At the r2SCAN level, cubic Te1 Zr7 (Fm$\bar{3}$m) shows an atomic volume of 22.6 Å3/atom.

According to rev-vdW-DF2, rhombohedral Ag1 Sb2 Te4 (R$\bar{3}$m) (remark: doubtful) has an electronic DOS in a window of about ±0.2 eV centered on the Fermi energy of 0.537 states/eV per atom.

According to PBEsol, rhombohedral F6 I1 Tl1 (R$\bar{3}$m) has an onset of the high-absorption region (α ≥ 10/μm) of 3.742 eV, a reflectance at 589 nm of 9.622 %, an index of refraction n for 589 nm light of 1.899, an extinction coefficient at 589 nm of 0.000, an index of refraction n for 193 nm light of 2.054 and an extinction coefficient at 193 nm of 0.936.

At the r2SCAN level, rhombohedral Cd1 H12 O9 Te1 (R3) (at 3 GPa) shows an atomic volume of 8.8 Å3/atom.

According to mBEEF, TaC (F-43m) has an electronic DOS in a window of about ±0.2 eV centered on the Fermi energy of 0.328 states/eV per atom and a mean Fermi velocity ⟨v$_F$⟩ of 7.471 10⁵ m/s.

According to LDA, trigonal Pt3 S5 Se5 Zr2 (P3m1) (remark: doubtful: it includes the strain energy of another functional's geometry) has a formation energy per atom of -0.91 eV atom⁻¹.

At the MACE-MPA-0 (machine-learned potential) level, tetragonal Mg1 Sc1 Ta1 (I4mm) (on the lattice of MgScZr) shows a c$_{44}$ of 46.15 GPa, a Poisson's ratio ν$_H$ in the Hill approximation of 0.271, an isotropic aggregate V$_P$ of 3.600 km/s, a polycrystalline shear wave velocity of 2.016 km/s and a Debye characteristic temperature from elastic data of 234.6 K.

According to r2SCAN, monoclinic As1 In3 P1 Sb1 (Pm) (-3.6% uniaxial strain along [100]) has an atomic volume of 29.2 Å3/atom.

According to PBEsol, SnZrVS6 (P3m1) (remark: doubtful: it includes the strain energy of another functional's geometry) has a formation energy per atom of -0.92 eV atom⁻¹.

According to PBEsol, rhombohedral Ag3 Ca4 Ge1 (R$\bar{3}$m) (at 4.5 GPa) has a calculated band gap of 0.00 eV.

At the PBEsol level, tetragonal Pb2 Sn1 Sr1 Te4 (P4/mmm) (+1.5% shear strain between [110] and [001]) shows a harmonic average of the effective mass of holes over crystal directions of 0.136 m₀, a total energy per atom referenced to zero strain of 0.284 meV/atom and a σ$_{shear}$ of 0.178 GPa.

At the PBEsol level, monoclinic Ga1 O4 Sb1 (C2/m) (+0.75% shear strain between [010] and [001]) (remark: doubtful) shows a harmonic average of the effective mass of holes over crystal directions of 5.664 m₀.

At the r2SCAN+rVV10 level, rhombohedral Bi1 S3 Sc1 (R3c) (+2% biaxial strain in the (0001) plane, other dimensions held) shows a harmonic average of the effective mass of holes over crystal directions of 1.017 m₀.

At the vdW-DF level, TaS2 (R-3m) (+3.6% uniaxial strain along [11-20], other dimensions held) shows a calculated band gap of 0.00 eV.

According to MACE-MPA-0 (machine-learned potential), CrIr3Rh2 (Amm2) has a wavenumber of the lowest-lying optical phonon at the Brillouin zone centre (negative if imaginary) of 88.07 cm⁻¹.

At the HSE06+D3(BJ) level, monoclinic S6 Sn1 Ta1 Zr1 (Cm) (+0.5% biaxial strain in the (001) plane) shows a calculated band gap of 0.00 eV.

According to PBEsol, TiNb2 (Cmcm) (+2% biaxial strain in the (100) plane) has an atomic volume of 17.4 Å3/atom.

At the PBEsol level, trigonal Pb8 Si3 Sn1 (P3m1) shows a density of 8.225 g/cm³, a nearest-neighbor distance averaged over all atoms of 2.821 angstrom, a cell parameter a of 3.855 angstrom, a unit-cell parameter c of 29.19 angstrom and an average distance from the Pb site to its 4 nearest neighbors of 3.124 angstrom.

At the PBEsol level, tetragonal Co2 Fe9 Pd1 (P4/mmm) shows an atomic volume of 11.5 Å3/atom.

At the PBEsol level, monoclinic Co4 Fe1 Ni8 (C2/m) shows a magnetic moment per atom of 1.10 μB per atom.

According to vdW-DF2, ScO2 (Fm-3m) has a formation energy per atom of -2.98 eV atom⁻¹.

At the r2SCAN+D3(BJ) level, monoclinic Hf1 S3 (P2$_1$/m) (+1.5% uniaxial strain along [100]) shows an electron effective mass m* of 0.65 m₀.

According to SevenNet-0 (machine-learned potential), orthorhombic Al3 Co1 Ru2 (Cmmm) has a formation energy per atom of -0.68 eV atom⁻¹.

At the HSE06 level, Bi2WO6 (C2/m) (-3% biaxial strain in the (100) plane, other dimensions held) shows a calculated band gap of 2.94 eV.

According to PBEsol, tetragonal Li1 Ni1 Sc2 (P4/mmm) (on the lattice of MgSc2Ni) has an electronic DOS in a window of about ±0.2 eV centered on the Fermi energy of 0.904 states/eV per atom and a mean Fermi velocity ⟨v$_F$⟩ of 2.833 10⁵ m/s.

According to HSE06, Sn2Ta2O7 (C2/m) (+2% biaxial strain in the (001) plane) has a calculated band gap of 2.71 eV.

According to LDA, monoclinic Mg2 O4 Sn1 (C2/m) (+1.5% uniaxial strain along [100]) has a harmonic average of the effective mass of holes over crystal directions of 2.259 m₀.

According to PBEsol, tetragonal Cu1 Tl5 (P4/mmm) has a formation energy per atom of 0.13 eV atom⁻¹.

At the PBEsol+SOC level, tetragonal Co1 Ir2 Sc1 (P4/mmm) shows a magnetic moment per atom of 0.16 μB per atom.

According to LDA, rhombohedral In1 O6 Sc1 Y2 (R$\bar{3}$) (remark: doubtful: it includes the strain energy of another functional's geometry) has a formation energy per atom of -3.34 eV atom⁻¹.

According to PBEsol, rhombohedral Al2 B3 Zr5 (R$\bar{3}$m) has an electronic DOS in a window of about ±0.2 eV centered on the Fermi energy of 0.760 states/eV per atom.

At the PET-OMAD-S (machine-learned potential) level, Cu5Zn4Ga (P4/mmm) shows a formation energy per atom of -0.10 eV atom⁻¹.